First-principles data

HO2⁻ in aqueous solution, singlet, protonated at O; ligand, in any protonation state: peroxide by ωB97M-V/SMD//B3LYP-D4 with no outer waters => highest occupied orbital eigenvalue ε_H -8.121 eV, LUMO eigenvalue (state may have diffuse character) 1.699 eV, Gibbs energy of solvation in a continuum solvent -365.7 kJ/mol, total dipole moment (COM origin) 3.72 D
[AuCl(H2O)] in water, linear geom., spin mult. 1 by ωB97M-V/SMD//B3LYP-D4 with no outer waters => highest occupied orbital eigenvalue ε_H -9.771 eV, LUMO eigenvalue (state may have diffuse character) 0.602 eV, Gibbs energy of solvation in a continuum solvent -81.8 kJ/mol, total dipole moment 10.57 D
[Zn(C3H10N2)(H2O)4]²⁺ in aqueous solution, octahedral, singlet, ligand bound by 2 amine N; ligand, in any protonation state: 1,3-diaminopropane by ωB97M-V/SMD//B3LYP-D4 with no outer waters => highest occupied orbital eigenvalue ε_H -9.996 eV, LUMO eigenvalue (state may have diffuse character) 0.402 eV, Gibbs energy of solvation in a continuum solvent -840.6 kJ/mol, total dipole moment (COM origin) 7.29 D
[AlF2(H2O)4]+ in water, S = 0 state in an octahedral environment by ωB97M-V/SMD//B3LYP-D4 with no outer waters => highest occupied orbital eigenvalue ε_H -12.440 eV, LUMO eigenvalue (state may have diffuse character) 0.395 eV, Gibbs energy of solvation in a continuum solvent -337.4 kJ/mol, total dipole moment (COM origin) 2.98 D
[VO(OH)2(H2O)2] in water, trigonal bipyramidal, doublet by ωB97M-V/SMD//B3LYP-D4 with no outer waters => highest occupied orbital eigenvalue ε_H -9.531 eV, LUMO eigenvalue (state may have diffuse character) 0.626 eV, Gibbs energy of solvation in a continuum solvent -160.7 kJ/mol, total dipole moment 6.30 D
[Si(OH)4] in water, tetrahedral, S = 0 by ωB97M-V/SMD//B3LYP-D4 with no outer waters => highest occupied orbital eigenvalue ε_H -11.396 eV, LUMO eigenvalue (state may have diffuse character) 0.559 eV, Gibbs energy of solvation in a continuum solvent -68.9 kJ/mol, total dipole moment 0.03 D
[In(C10H12N2O8)(OH)]²⁻ in aqueous solution, distorted capped trigonal prismatic, singlet, ligand bound by 2 amine N and 4 carboxyl O; ligand, in any protonation state: ethylenediaminetetraacetate by ωB97M-V/SMD//B3LYP-D4 with no outer waters => highest occupied orbital eigenvalue ε_H -9.520 eV, LUMO eigenvalue (state may have diffuse character) 0.648 eV, Gibbs energy of solvation in a continuum solvent -806.4 kJ/mol, total dipole moment (COM origin) 20.20 D
[Zn(C2H4N4)(H2O)5]²⁺ in aqueous solution, octahedral, singlet, ligand bound by 1 ring N, protonated at ring N; ligand, in any protonation state: 3-amino-1,2,4-triazole by ωB97M-V/SMD//B3LYP-D4 with no outer waters => highest occupied orbital eigenvalue ε_H -9.136 eV, LUMO eigenvalue (state may have diffuse character) 0.326 eV, Gibbs energy of solvation in a continuum solvent -882.2 kJ/mol, total dipole moment (COM origin) 14.51 D